Calculated properties

binary-encounter-Bethe (BEB) theory on G0W0 levels//ωB97X-D3(BJ) gives gaseous SiMe(NCO) (name: (isocyanato)(methyl)silicon) (remark: not checked against measurements) a total electron ionization cross section at 70 eV of 11.2 Å², a total electron ionization cross section at 100 eV of 10.9 Å², a total electron ionization cross section at 200 eV of 8.71 Å², a total electron ionization cross section at 500 eV of 5.14 Å² and a total electron ionization cross section at 1000 eV of 3.12 Å².